| Compound | Symmetry | System | Method | Remark | Result |
|---|---|---|---|---|---|
| diamond (carbon) | - | Mo(i), with the pure elements as reservoirs | DFT-HSE06 | a lower state may be missing; not converged with the cell's size; a hybrid suits this metal reservoir poorly; not checked against measurements | formation energy with Fermi level in mid gap 19.11 eV; most stable charge with Fermi level in mid gap 0.00 e; formation energy with Fermi level at valence band top (charge +1) 18.30 eV; formation energy with Fermi level at valence band top (charge 0) 19.11 eV; formation energy with Fermi level at valence band top (charge -1) 24.01 eV |
| 4H-carborundum | - | Ni(Si), on the 2b site with 4 C neighbours at a mean 1.89 Å, with the pure elements as reservoirs | DFT-HSE06 | a hybrid suits this metal reservoir poorly; not checked against measurements | formation energy with Fermi level in mid gap 3.90 eV; most stable charge with Fermi level in mid gap -1 e; formation energy with Fermi level at valence band top (charge +1) 4.21 eV; formation energy with Fermi level at valence band top (charge 0) 4.62 eV; formation energy with Fermi level at valence band top (charge -1) 5.47 eV; formation energy with Fermi level at valence band top (charge -2) 7.75 eV |
| MgAl2O4 spinel | Fd-3m | interstitial F, with the pure elements as reservoirs | rev-vdW-DF2 with HSE06 band edges | a lower state may be missing; not checked against measurements | formation energy with Fermi level in mid gap 0.42 eV; most stable charge with Fermi level in mid gap -1 e |
| gamma-InSe | R3m | interstitial Al, with the pure elements as reservoirs | DFT-HSE06 | a lower state may be missing; the guest may have taken a host atom's site; not checked against measurements | formation energy with Fermi level in mid gap 0.60 eV; most stable charge with Fermi level in mid gap 1 e; formation energy with Fermi level at valence band top (charge +1) 0.03 eV |
| alpha-AlF3 | R-3c | Si on Al's site, with the pure elements as reservoirs | DFT-HSE06 | not checked against measurements | formation energy with Fermi level in mid gap 2.35 eV; most stable charge with Fermi level in mid gap 1 e; formation energy with Fermi level at valence band top (charge +1) -2.92 eV; formation energy with Fermi level at valence band top (charge -1) 14.60 eV |
| diamond-cubic germanium | - | F(Ge), with the pure elements as reservoirs | r2SCAN with HSE06 band edges | an unsure finite-size correction; not checked against measurements | formation energy with Fermi level in mid gap -0.27 eV; most stable charge with Fermi level in mid gap 0.00 e |
| monoclinic Al7BN8 | Cm, monoclinic | Ta(B), an ordered alloy, with the pure elements as reservoirs | DFT-HSE06 | a hybrid suits this metal reservoir poorly; not checked against measurements | formation energy with Fermi level in mid gap -0.41 eV; most stable charge with Fermi level in mid gap 2 e; formation energy with Fermi level at valence band top (charge +2) -5.46 eV; formation energy with Fermi level at valence band top (charge +1) -2.47 eV; formation energy with Fermi level at valence band top (charge 0) 1.14 eV; formation energy with Fermi level at valence band top (charge -1) 5.90 eV |
| 2H-molybdenum(IV) sulfide | - | Si(Mo), with the pure elements as reservoirs | rev-vdW-DF2 with HSE06 band edges | not checked against measurements | formation energy with Fermi level in mid gap 3.71 eV; most stable charge with Fermi level in mid gap -2 e |
| fluorite calcium difluoride | - | Sn(Ca), with the pure elements as reservoirs | r2SCAN with HSE06 band edges | not checked against measurements | formation energy with Fermi level in mid gap 6.08 eV; most stable charge with Fermi level in mid gap 0.00 e |
| zinc-blende indium(III) antimonide | - | As(i), with the pure elements as reservoirs | DFT-HSE06 | an unsure finite-size correction; a lower state may be missing; not checked against measurements | formation energy with Fermi level in mid gap 2.15 eV; most stable charge with Fermi level in mid gap 1 e; formation energy with Fermi level at valence band top (charge +1) 1.97 eV |
| orthorhombic GeAsSe | Pnna, orthorhombic | H(i), with the pure elements as reservoirs | rev-vdW-DF2 with HSE06 band edges | a lower state may be missing; not checked against measurements | formation energy with Fermi level in mid gap 0.69 eV; most stable charge with Fermi level in mid gap 1 e |
| bixbyite yttrium(III) oxide | - | Ba(Y), on the 8a site with 6 O neighbours at a mean 2.28 Å, with the pure elements as reservoirs | r2SCAN with HSE06 band edges | not converged with the cell's size; not checked against measurements | formation energy with Fermi level in mid gap 4.09 eV; most stable charge with Fermi level in mid gap -1 e |
| orthorhombic ZrO2 (zirconium oxide) | Pca2_1, orthorhombic | F(i), with the pure elements as reservoirs | r2SCAN with HSE06 band edges | a lower state may be missing; not checked against measurements | formation energy with Fermi level in mid gap -1.66 eV; most stable charge with Fermi level in mid gap -1 e |
| zincite (zinc(II) oxide) | - | As(Zn), with the pure elements as reservoirs | rev-vdW-DF2 with HSE06 band edges | an unsure finite-size correction; not checked against measurements | formation energy with Fermi level in mid gap 1.14 eV; most stable charge with Fermi level in mid gap 3 e |
| As2Se3 | C2/m | interstitial Cu, with the pure elements as reservoirs | r2SCAN+rVV10 with HSE06 band edges | a lower state may be missing; not checked against measurements | formation energy with Fermi level in mid gap 0.37 eV; most stable charge with Fermi level in mid gap 1 e |
| rutile titania | P4_2/mnm, tetragonal | As(Ti), with the pure elements as reservoirs | DFT-HSE06 | a hybrid suits this metal reservoir poorly; not checked against measurements | formation energy with Fermi level in mid gap 5.67 eV; most stable charge with Fermi level in mid gap 1 e; formation energy with Fermi level at valence band top (charge +1) 3.97 eV; formation energy with Fermi level at valence band top (charge -1) 9.71 eV |
| zinc-blende aluminium arsenide | - | Na(i), with the pure elements as reservoirs | DFT-HSE06 | a lower state may be missing; not checked against measurements | formation energy with Fermi level in mid gap 0.88 eV; most stable charge with Fermi level in mid gap 1 e; formation energy with Fermi level at valence band top (charge +1) -0.17 eV |
| polar orthorhombic hafnium dioxide | Pca2_1, orthorhombic | Pb(Hf), with the pure elements as reservoirs | rev-vdW-DF2 with HSE06 band edges | not checked against measurements | formation energy with Fermi level in mid gap 8.50 eV; most stable charge with Fermi level in mid gap -2 e |
| cubic SrTiO3 | Pm-3m | P on Sr's site, with the pure elements as reservoirs | r2SCAN with HSE06 band edges | not checked against measurements | formation energy with Fermi level in mid gap 2.44 eV; most stable charge with Fermi level in mid gap 3 e |
| B-tantalum(V) oxide | - | K(i), with the pure elements as reservoirs | rev-vdW-DF2 with HSE06 band edges | a lower state may be missing; not checked against measurements | formation energy with Fermi level in mid gap 0.03 eV; most stable charge with Fermi level in mid gap 1 e |
| tetragonal lead titanium oxide | P4mm, tetragonal | Mo(i), with the pure elements as reservoirs | r2SCAN with HSE06 band edges | a lower state may be missing; an unsure finite-size correction; not checked against measurements | formation energy with Fermi level in mid gap 2.35 eV; most stable charge with Fermi level in mid gap 4 e |
| A-lanthanum(III) oxide | - | Sb(La), with the pure elements as reservoirs | rev-vdW-DF2 with HSE06 band edges | not checked against measurements | formation energy with Fermi level in mid gap 5.59 eV; most stable charge with Fermi level in mid gap 0.00 e |
| hawleyite (cadmium(II) sulfide) | - | B(Cd), with the pure elements as reservoirs | DFT-HSE06 | not checked against measurements | formation energy with Fermi level in mid gap 1.67 eV; most stable charge with Fermi level in mid gap 1 e; formation energy with Fermi level at valence band top (charge +1) 0.62 eV |
| YAG (yttrium aluminum garnet) | - | In(Y), with the pure elements as reservoirs | r2SCAN with HSE06 band edges | not checked against measurements | formation energy with Fermi level in mid gap 5.79 eV; most stable charge with Fermi level in mid gap 0.00 e |